At the r2SCAN+rVV10 with HSE06 band edges level, a Cu-on-Tl antisite (CuTl) in ThCuTlSe3 in Cmcm shows a transition level above valence band (0/-2) of 2.12 eV and a transition level below conduction band (0/-2) of 0.14 eV.
According to hybrid DFT (HSE06), a H interstitial (H_i) in Ho3PrS6 in P21/m (remark: 4f levels left out) has a transition level above valence band (+1/-1) of 1.43 eV and a transition level below conduction band (+1/-1) of 0.35 eV.
At the r2SCAN with HSE06 band edges level, Ti substituting for Ta (TiTa) in tetragonal barium yttrium tantalate shows a transition level above valence band (+1/0) of 0.95 eV, a transition level below conduction band (+1/0) of 4.11 eV, a transition level above valence band (0/-1) of 0.98 eV, a transition level below conduction band (0/-1) of 4.08 eV, a transition level above valence band (-1/-2) of 5.00 eV and a transition level below conduction band (-1/-2) of 0.07 eV.
At the hybrid DFT (HSE06) level, Zn on Cu's site in CuMg2InS4 in I-42m (remark: further charges may be stable) shows a transition level above valence band (+1/0) of 2.35 eV and a transition level below conduction band (+1/0) of 0.05 eV.
At the r2SCAN with HSE06 band edges level, a S vacancy (VS) in CuYS2 in Pnma (4c lattice site at (0.3, 0.25, 0.26) in reduced coordinates) (remark: further charges may be stable) shows a transition level above valence band (+2/0) of 1.31 eV and a transition level below conduction band (+2/0) of 1.36 eV.
According to hybrid DFT (HSE06), Mg vacancy in Mg2CdZnS4 in I-42m has a transition level above valence band (+4/+2) of 0.13 eV, a transition level below conduction band (+4/+2) of 3.33 eV, a transition level above valence band (+2/0) of 1.03 eV, a transition level below conduction band (+2/0) of 2.43 eV, a transition level above valence band (0/-2) of 1.58 eV and a transition level below conduction band (0/-2) of 1.88 eV.
At the r2SCAN with HSE06 band edges level, a Mg interstitial (Mg_i) in magnesium scandium selenide spinel (remark: further charges may be stable) shows a transition level above valence band (+2/+1) of 1.90 eV, a transition level below conduction band (+2/+1) of 0.13 eV, a transition level above valence band (+1/0) of 2.00 eV and a transition level below conduction band (+1/0) of 0.03 eV.
According to hybrid DFT (HSE06), Ta on Mo's site in RbMoO3(IO3) in Pna21 has a transition level above valence band (+1/-1) of 1.27 eV and a transition level below conduction band (+1/-1) of 2.48 eV.
At the hybrid DFT (HSE06) level, S substituting for Cl (SCl) in caesium hexachlorogermanate in Fm-3m (remark: further charges may be stable) shows a transition level above valence band (+3/+1) of 1.05 eV, a transition level below conduction band (+3/+1) of 2.42 eV, a transition level above valence band (+1/0) of 2.11 eV, a transition level below conduction band (+1/0) of 1.36 eV, a transition level above valence band (0/-1) of 2.69 eV and a transition level below conduction band (0/-1) of 0.77 eV.
According to r2SCAN with HSE06 band edges, Na on Ba's site in KBaYSi2O7 in P21/c (remark: further charges may be stable) has a transition level above valence band (0/-1) of 1.24 eV and a transition level below conduction band (0/-1) of 5.25 eV.
According to DD-RSH-CAM, a Se-on-Te antisite (SeTe) in In2TeSe2 in I41md has a transition level above valence band (0/-2) of 2.61 eV and a transition level below conduction band (0/-2) of 0.09 eV.
According to r2SCAN with HSE06 band edges, a H interstitial (H_i) in CuLiCO3 in P21/c has a transition level above valence band (+1/0) of 0.89 eV, a transition level below conduction band (+1/0) of 2.67 eV, a transition level above valence band (0/-1) of 2.02 eV and a transition level below conduction band (0/-1) of 1.55 eV.